DFT results

MgO
functional: r2SCAN
largest principal value of the r2SCAN BTE lattice thermal conductivity tensor at 300 K: 58.15 W/(m K)

InAlSeS2 (P61), temperature: 300
functional: r2SCAN
largest principal value of the r2SCAN BTE lattice thermal conductivity tensor at 300 K: 3.58 W/(m K)
κL (avg., isotopically pure, 300 K, r2SCAN-BTE): 3.06 W/(m K)
relative weight of four-phonon processes in the scattering of heat-conducting phonons at 300 K (r2SCAN Boltzmann transport): 6.8 %
MFP below which phonons contribute 50% of κ_lat at 300 K (r²SCAN, BTE): 119.1 nm
a-axis lattice thermal conductivity at 300 K (r2SCAN, phonon BTE): 2.75 W/(m K)
lattice thermal cond. κ_latt ∥ b (T = 300 K, r2SCAN, Boltzmann eq.): 2.75 W/(m K)

Sn3Se4 (Pbam), temperature: 300
functional: r2SCAN+rVV10
remark: without scattering by electrons
largest principal value of the r2SCAN BTE lattice thermal conductivity tensor at 300 K: 1.82 W/(m K)
κL (avg., isotopically pure, 300 K, r2SCAN-BTE): 1.12 W/(m K)
a-axis lattice thermal conductivity at 300 K (r2SCAN, phonon BTE): 0.78 W/(m K)
lattice thermal cond. κ_latt ∥ b (T = 300 K, r2SCAN, Boltzmann eq.): 0.73 W/(m K)
r2SCAN BTE lattice thermal conductivity along c at 300 K: 1.82 W/(m K)

HgInPSe (R3m)
functional: r2SCAN+rVV10
largest principal value of the r2SCAN BTE lattice thermal conductivity tensor at 300 K: 2.20 W/(m K)

AgCdO2 (P-1), temperature: 300, grain: 20
functional: r2SCAN
largest principal value of the r2SCAN BTE lattice thermal conductivity tensor at 300 K: 8.96 W/(m K)
κL (avg., isotopically pure, 300 K, r2SCAN-BTE): 6.71 W/(m K)
relative weight of four-phonon processes in the scattering of heat-conducting phonons at 300 K (r2SCAN Boltzmann transport): 10.8 %
MFP below which phonons contribute 50% of κ_lat at 300 K (r²SCAN, BTE): 41.3 nm
a-axis lattice thermal conductivity at 300 K (r2SCAN, phonon BTE): 5.39 W/(m K)
lattice thermal cond. κ_latt ∥ b (T = 300 K, r2SCAN, Boltzmann eq.): 7.51 W/(m K)

Mg3TeSe2 (C2/c), temperature: 300, grain: 20
functional: r2SCAN
largest principal value of the r2SCAN BTE lattice thermal conductivity tensor at 300 K: 1.96 W/(m K)
κL (avg., isotopically pure, 300 K, r2SCAN-BTE): 1.82 W/(m K)
relative weight of four-phonon processes in the scattering of heat-conducting phonons at 300 K (r2SCAN Boltzmann transport): 14.5 %
MFP below which phonons contribute 50% of κ_lat at 300 K (r²SCAN, BTE): 18.7 nm
a-axis lattice thermal conductivity at 300 K (r2SCAN, phonon BTE): 1.91 W/(m K)
lattice thermal cond. κ_latt ∥ b (T = 300 K, r2SCAN, Boltzmann eq.): 1.68 W/(m K)

CsLuZnTe3 (Cmcm)
functional: r2SCAN+rVV10
largest principal value of the r2SCAN BTE lattice thermal conductivity tensor at 300 K: 2.01 W/(m K)

Ca2BiO2(AsO4) (Cmc21)
functional: r2SCAN+rVV10
largest principal value of the r2SCAN BTE lattice thermal conductivity tensor at 300 K: 2.87 W/(m K)

AgCuZnSnTe4 (I-4), temperature: 300
functional: r2SCAN
largest principal value of the r2SCAN BTE lattice thermal conductivity tensor at 300 K: 3.58 W/(m K)
κL (avg., isotopically pure, 300 K, r2SCAN-BTE): 3.48 W/(m K)
proportion of the scattering of heat-conducting phonons due to four-phonon processes at 300 K with the r²SCAN meta-GGA: 19.7 %
MFP below which phonons contribute 50% of κ_lat at 300 K (r²SCAN, BTE): 100.6 nm
a-axis lattice thermal conductivity at 300 K (r2SCAN, phonon BTE): 3.58 W/(m K)
lattice thermal cond. κ_latt ∥ b (T = 300 K, r2SCAN, Boltzmann eq.): 3.58 W/(m K)

ordered MgSe0.75S0.25 (R3m)
functional: r2SCAN
largest principal value of the r2SCAN BTE lattice thermal conductivity tensor at 300 K: 18.98 W/(m K)

CuInTe2 (I-42d), temperature: 300
functional: r2SCAN+rVV10
largest principal value of the r2SCAN BTE lattice thermal conductivity tensor at 300 K: 8.19 W/(m K)
κL (avg., isotopically pure, 300 K, r2SCAN-BTE): 8.23 W/(m K)
relative weight of four-phonon processes in the scattering of heat-conducting phonons at 300 K (r2SCAN Boltzmann transport): 18.7 %
MFP below which phonons contribute 50% of κ_lat at 300 K (r²SCAN, BTE): 139.1 nm
a-axis lattice thermal conductivity at 300 K (r2SCAN, phonon BTE): 8.19 W/(m K)
lattice thermal cond. κ_latt ∥ b (T = 300 K, r2SCAN, Boltzmann eq.): 8.19 W/(m K)
measured: thermal conductivity 4.9 W/(m K) (chalcopyrite, 300 K)

ZnGeAsP (I212121)
functional: r2SCAN
largest principal value of the r2SCAN BTE lattice thermal conductivity tensor at 300 K: 23.37 W/(m K)

GeTeS (P21/c)
functional: r2SCAN+rVV10
largest principal value of the r2SCAN BTE lattice thermal conductivity tensor at 300 K: 3.15 W/(m K)

Sn2SiTe6 (C2/c)
functional: r2SCAN+rVV10
largest principal value of the r2SCAN BTE lattice thermal conductivity tensor at 300 K: 0.66 W/(m K)

Cu2CdSnTe3S (Cm)
functional: r2SCAN+rVV10
largest principal value of the r2SCAN BTE lattice thermal conductivity tensor at 300 K: 4.41 W/(m K)

Cu2SiS3 (Cmc21)
functional: r2SCAN
largest principal value of the r2SCAN BTE lattice thermal conductivity tensor at 300 K: 6.46 W/(m K)

Sr2PbO4 (Pbam)
functional: r2SCAN
largest principal value of the r2SCAN BTE lattice thermal conductivity tensor at 300 K: 8.86 W/(m K)

t-LaVO4
functional: r2SCAN
largest principal value of the r2SCAN BTE lattice thermal conductivity tensor at 300 K: 9.97 W/(m K)

Ga2GeTe (I-42d), temperature: 300
functional: r2SCAN+rVV10
largest principal value of the r2SCAN BTE lattice thermal conductivity tensor at 300 K: 11.06 W/(m K)
κL (avg., isotopically pure, 300 K, r2SCAN-BTE): 10.89 W/(m K)
relative weight of four-phonon processes in the scattering of heat-conducting phonons at 300 K (r2SCAN Boltzmann transport): 11.0 %
MFP below which phonons contribute 50% of κ_lat at 300 K (r²SCAN, BTE): 91.5 nm
a-axis lattice thermal conductivity at 300 K (r2SCAN, phonon BTE): 11.06 W/(m K)
lattice thermal cond. κ_latt ∥ b (T = 300 K, r2SCAN, Boltzmann eq.): 11.06 W/(m K)

LiGaTeS (Pna21), temperature: 300
functional: r2SCAN
largest principal value of the r2SCAN BTE lattice thermal conductivity tensor at 300 K: 6.31 W/(m K)
κL (avg., isotopically pure, 300 K, r2SCAN-BTE): 5.49 W/(m K)
relative weight of four-phonon processes in the scattering of heat-conducting phonons at 300 K (r2SCAN Boltzmann transport): 10.2 %
MFP below which phonons contribute 50% of κ_lat at 300 K (r²SCAN, BTE): 131.9 nm
a-axis lattice thermal conductivity at 300 K (r2SCAN, phonon BTE): 4.95 W/(m K)
lattice thermal cond. κ_latt ∥ b (T = 300 K, r2SCAN, Boltzmann eq.): 4.88 W/(m K)

Ba2NdAlO5 (P21)
functional: r2SCAN
largest principal value of the r2SCAN BTE lattice thermal conductivity tensor at 300 K: 1.02 W/(m K)

Mg3MoN4 (Pmn21)
functional: r2SCAN
largest principal value of the r2SCAN BTE lattice thermal conductivity tensor at 300 K: 43.06 W/(m K)

ordered Mg0.5Cd0.5S (P-4m2)
functional: r2SCAN+rVV10
largest principal value of the r2SCAN BTE lattice thermal conductivity tensor at 300 K: 12.38 W/(m K)

Mg2InSbN4 (Pc), temperature: 300
functional: r2SCAN
largest principal value of the r2SCAN BTE lattice thermal conductivity tensor at 300 K: 41.88 W/(m K)
κL (avg., isotopically pure, 300 K, r2SCAN-BTE): 39.16 W/(m K)
relative weight of four-phonon processes in the scattering of heat-conducting phonons at 300 K (r2SCAN Boltzmann transport): 3.2 %
MFP below which phonons contribute 50% of κ_lat at 300 K (r²SCAN, BTE): 335.6 nm
a-axis lattice thermal conductivity at 300 K (r2SCAN, phonon BTE): 36.14 W/(m K)
lattice thermal cond. κ_latt ∥ b (T = 300 K, r2SCAN, Boltzmann eq.): 37.39 W/(m K)

ZnS (P6222)
functional: r2SCAN+rVV10
largest principal value of the r2SCAN BTE lattice thermal conductivity tensor at 300 K: 8.09 W/(m K)

AgZn2AlSe4 (I-42m)
functional: r2SCAN
largest principal value of the r2SCAN BTE lattice thermal conductivity tensor at 300 K: 3.28 W/(m K)

PbBAsO5 (P31)
functional: r2SCAN
largest principal value of the r2SCAN BTE lattice thermal conductivity tensor at 300 K: 2.20 W/(m K)

Al2SnTe (I-42d)
functional: r2SCAN+rVV10
largest principal value of the r2SCAN BTE lattice thermal conductivity tensor at 300 K: 19.31 W/(m K)

RbCu3Se2 (P-3m1)
functional: r2SCAN
largest principal value of the r2SCAN BTE lattice thermal conductivity tensor at 300 K: 1.13 W/(m K)

Ag2CuTaTe4 (P-42m)
functional: r2SCAN
largest principal value of the r2SCAN BTE lattice thermal conductivity tensor at 300 K: 3.26 W/(m K)

Zr3TiO8 (P-43m)
functional: r2SCAN
largest principal value of the r2SCAN BTE lattice thermal conductivity tensor at 300 K: 4.95 W/(m K)

InSiS3 (R-3), temperature: 300
functional: r2SCAN+rVV10
largest principal value of the r2SCAN BTE lattice thermal conductivity tensor at 300 K: 6.61 W/(m K)
κL (avg., isotopically pure, 300 K, r2SCAN-BTE): 5.18 W/(m K)
relative weight of four-phonon processes in the scattering of heat-conducting phonons at 300 K (r2SCAN Boltzmann transport): 6.2 %
MFP below which phonons contribute 50% of κ_lat at 300 K (r²SCAN, BTE): 83.5 nm
a-axis lattice thermal conductivity at 300 K (r2SCAN, phonon BTE): 6.61 W/(m K)
lattice thermal cond. κ_latt ∥ b (T = 300 K, r2SCAN, Boltzmann eq.): 6.61 W/(m K)